{"formula": "IrO₃", "sg": "R3̄c", "case": "(112̄0) biaxial strain, ε = +1%", "xc": "DFT-r2SCAN", "DOS near E_F (about ±0.2 eV) [states/eV per atom]": 0.472, "ΔE vs. the undeformed cell [meV atom⁻¹]": 1.878, "avg. in-plane stress (+ = tension) [GPa]": 3.051}